Computed values

| Crystal | Symmetry | Theory | Permittivity at 633 nm (ε1) | Permittivity at 633 nm (ε2) |
|---|---|---|---|---|
| RbTlSb | C2/m, No. 12 | r2SCAN+rVV10 | 12 | 12 |